3-atom Pd cluster on the TiN(111) surface terminated with a monolayer of NH substituting for the next N layer, without surface reaction; RPBE (remark: the same calculation in r2SCAN+rVV10 missed its lab check; a lower flat form between the capping groups may have been missed; an idealized termination); energy of the heaped or upright form less the flat-lying form: 0.08 eV